First-principles data

ordered Cd$_{0.2}$Hg$_{0.8}$Se$_{0.2}$Te$_{0.8}$ [Imm2], biaxial ε$_∥$ = -3%, (001) plane / DFT-PBEsol / ΔE vs. the undeformed cell: 7.757 meV/atom / mean biaxial stress (tension positive): -1.272 GPa
BaSr$_2$Ti$_3$O$_9$ [P-3m1], ε = +2.4% along [11-20], all other strain components zero / rigid-ion Morse (force field) / ΔE vs. the undeformed cell: 6.549 meV/atom / axial stress under uniaxial loading (tensile positive): 6.918 GPa
TaMo$_2$W$_3$Al$_2$ [C2], biaxial ε$_∥$ = -0.5%, (001) plane / EAM (force field) / ΔE vs. the undeformed cell: 1.244 meV/atom / mean biaxial stress (tension positive): -2.381 GPa
Ag2CoSiTe4 [I-42m], +1.6% biaxial strain in the (001) plane / PET-OMat-S (machine-learned potential) / ΔE vs. the undeformed cell: 1.958 meV/atom / mean biaxial stress (tension positive): 0.685 GPa
Mg$_3$CdZn$_3$O$_7$ [R3m], biaxial ε$_∥$ = +1.2%, (0001) plane / MACE-MPA-0 (machine-learned potential) / ΔE vs. the undeformed cell: 2.356 meV/atom / mean biaxial stress (tension positive): 2.394 GPa
CrC [Fm-3m], -3% biaxial strain in the (001) plane / MACE-MPA-0 (machine-learned potential) / ΔE vs. the undeformed cell: 33.23 meV/atom / mean biaxial stress (tension positive): -24.74 GPa
X2-Y$_2$SiO$_5$, biaxial ε$_∥$ = +2%, (001) plane / DFT-r2SCAN / ΔE vs. the undeformed cell: 7.112 meV/atom / mean biaxial stress (tension positive): 4.443 GPa
rock-salt SnSe [Fm-3m], +0.75% biaxial strain in the (111) plane / rMS-RPBEl / ΔE vs. the undeformed cell: 0.685 meV/atom / mean biaxial stress (tension positive): 0.587 GPa
In$_3$N$_2$Sb [P31m], ε = +2% along [0001], all other strain components zero / PET-OMAD-S (machine-learned potential) / ΔE vs. the undeformed cell: 4.016 meV/atom / axial stress under uniaxial loading (tensile positive): 2.944 GPa
PdS2O5 [C2/c], +1.2% biaxial strain in the (010) plane / rev-vdW-DF2 / ΔE vs. the undeformed cell: 0.048 meV/atom / mean biaxial stress (tension positive): 0.225 GPa
Pt$_2$AgNiSi$_4$ [Pm], biaxial ε$_∥$ = -1.5%, (001) plane / MACE-MPA-0 (machine-learned potential) / ΔE vs. the undeformed cell: 4.104 meV/atom / mean biaxial stress (tension positive): -3.031 GPa
InGeTe$_3$ [R-3], biaxial ε$_∥$ = -1.5%, (0001) plane / PET-MAD-S 1.6+D3(BJ) (machine-learned potential) / ΔE vs. the undeformed cell: 3.789 meV/atom / mean biaxial stress (tension positive): -1.332 GPa
Y3NiLiCuAl3 [P-62c], +0.8% biaxial strain in the (0001) plane / CHGNet 0.3.0 (machine-learned potential) / ΔE vs. the undeformed cell: 0.520 meV/atom / mean biaxial stress (tension positive): 0.487 GPa
AgC$_2$N$_3$ [Pnma], biaxial ε$_∥$ = +1.2%, (100) plane / DFT-PBEsol / ΔE vs. the undeformed cell: -0.068 meV/atom / mean biaxial stress (tension positive): 0.136 GPa
Sc$_2$GeO$_5$ [C2/c], uniaxial strain ∥ [010]: +1% / SG4 / ΔE vs. the undeformed cell: 0.620 meV/atom / axial stress under uniaxial loading (tensile positive): 1.750 GPa
In$_5$AlP$_4$Sb$_2$ [Cm], uniaxial strain ∥ [010]: -1% / DFT-r2SCAN / ΔE vs. the undeformed cell: 0.758 meV/atom / axial stress under uniaxial loading (tensile positive): -0.883 GPa